With HISS + one-dimensional multiphonon theory with HSE06 coupling, we obtain for the V$_{\mathrm{Be}}$ defect in wurtzite BeO (N↑ − N↓ equivalent to 2 μB at q = 0 and 1 μB at q = -1) (remark: the carrier changes its orbital on the way; from an extrapolated curve; such values missed their lab check badly, and real capture can be far faster) a hole capture cross section by direct multiphonon emission at room temperature for the defect in charge state -1 of 7.2e-15 cm².